Computed values

At the HSE06 level, the copper interstitial adjacent to a lanthanum substitutional on hafnium (Cuᵢ–La(Hf)) in monoclinic HfO₂ [P2₁/c] (net spin 1 μB at charge +1 and 0 μB at charge 0) (remark: the host also self-traps holes; such energies were too low in their lab check) shows a vertical luminescence energy for valence-band hole capture, initial defect charge 0 of 0.84 eV and a Franck-Condon photoionization energy for hole release from charge +1 of 4.10 eV.

At the HSE06 level, a tin substitutional on aluminum (Sn(Al)) in α-Al₂O₃ (net spin 1 μB at charge 0 and 0 μB at charge -1) (remark: one charge is never the lowest (negative U); such energies were too low in their lab check) shows an E_em for electron capture at q = 0 (vertical, if radiative) of 0.85 eV, an optical ionization energy (vertical) for electron detrapping from charge -1 of 3.93 eV, a vertical luminescence energy for valence-band hole capture, initial defect charge -1 of 4.19 eV and a Franck-Condon photoionization energy for hole release from charge 0 of 7.27 eV.